DFT results

Mo4Se3Te5 (Pm), +3% uniaxial strain along [010], other dimensions held; LDA (remark: doubtful: the average over energy may be far from the value at the Fermi level itself, and can even change the other way); D(E) averaged from about 0.4 eV below to about 0.4 eV above EF: 0.388 states/eV per atom